Simulation summary

formula; space group; case; method; remark; result
gaseous CaBr; -; name: calcium monobromide; PBE0-D3(BJ)//ωB97X-D3(BJ); not checked against measurements; "vertical ionization energy 6.04 eV; adiabatic ionization energy 5.99 eV; vertical electron affinity 1.14 eV; adiabatic electron affinity 1.20 eV; anion vertical detachment energy 1.22 eV"
HfZrO4; Pc; interstitial Ga, an ordered alloy, in the lowest form on its migration path; HSE06; "a rival form or path lies close; not checked against measurements"; "lowest principal value of the elastic dipole (positive if it expands the crystal) (charge +1, Fermi level at the valence band top) 15.6 eV; middle principal value of the elastic dipole (positive if it expands the crystal) (charge +1, Fermi level at the valence band top) 17.3 eV; highest principal value of the elastic dipole (positive if it expands the crystal) (charge +1, Fermi level at the valence band top) 21.1 eV"
amorphous mixed oxide of indium, gallium and zinc in the atomic proportions 2:2:1; -; O atom (bonded to 3 In and 1 Zn at 2.09 to 2.19 Å), no defects, quench #6; r2SCAN with semicore states; "such values missed their lab check; a learned potential made the glass"; quadrupole coupling C_Q of ¹⁷O 2.27 MHz
the reaction Al(C2H5)2* + RuF5* → Al(C2H5)2F* + RuF4* on Al-terminated RuAl(100); -; -; harmonic transition-state theory on rev-vdW-DF2; "this method missed its lab check on barriers; a lower minimum lies just before the saddle"; "log10 of the forward rate constant in s⁻¹ (200 °C, per site at unit coverages) 10.3; log10 of the forward rate constant in s⁻¹ (300 °C, per site at unit coverages) 10.9; log10 of the forward rate constant in s⁻¹ (400 °C, per site at unit coverages) 11.3"
one W atom on free-standing monolayer 1H-WSe2 with O in place of one Se of the upper face; -; where it lands from below; r2SCAN+rVV10; -; "Bader charge of W 0.34 e; Hirshfeld moment of W 4.77 μB; net spin moment 6 μB; shortest W-Se distance 2.71 Å"
InGaZnO4 quenched into the amorphous state at 3 K ps⁻¹; -; Ga atom (bonded to 5 O at 1.87 to 2.13 Å) (the higher in coupling of 2 such), no defects, quench #3; r2SCAN; "such values missed their lab check; a learned potential made the glass"; "quadrupole coupling C_Q of ⁷¹Ga -15.0 MHz; field-gradient asymmetry η 0.28"
β-Si3N4(0001) with 6.0 NH2 and 6.0 NH per nm²; -; etch step (*N)2(*NH)SiCl + HF(g) + H2O(g) → (*N)2(*NH)SiF + HCl(g) + H2O(g) (HF replacing Cl, with H2O as the proton's relay), 1.50 nm² cell; transition-state theory on HSE06-D3(BJ)//r2SCAN+rVV10 with a CCSD(T) cluster correction; r2SCAN+rVV10 missed its lab check on barriers; "log10 of the rate constant of crossing the barrier in s⁻¹ (from the adsorbed state, 25 °C) -19.2; log10 of the rate constant of crossing the barrier in s⁻¹ (from the adsorbed state, 250 °C) -5.3; log10 of the rate constant of crossing the barrier in s⁻¹ (from the adsorbed state, 600 °C) 2.1"
dissociation of adsorbed CH3NC(CH2)NCH3 into adsorbed CH3NC(CH2)NCH2 and H on Ru(10-11); -; -; rev-vdW-DF2; -; "C-H distance in the transition state (breaking bond) 1.52 Å; magnitude of the transition state's imaginary frequency (rigid slab) 892 cm-1; net Bader charge on the adsorbate in the transition state -0.82 e; zero-point correction to the forward barrier -0.15 eV"